Calculated properties

monoclinic yttrium niobate (YNbO₄) (P2/c, #13), (010) surface, film thickness 5.4 Å by r2SCAN → electron affinity χ 2.9 eV
SrCaGe (F-43m), (110) surface, 10.4 Å film by PBEsol+D3(BJ) → electron affinity χ 2.0 eV